At the GGA-PBE level, ordered Cs$_3$OBr$_{0.5}$I$_{0.5}$ [P4/mmm, tetragonal] shows a lowest optical phonon frequency at Γ (imaginary shown as negative) of -62.70 cm^-1. According to r²SCAN, Co$_4$NbW [P$\bar{6}$m2, hexagonal] has a mean atomic volume of 12.1 A^3/atom.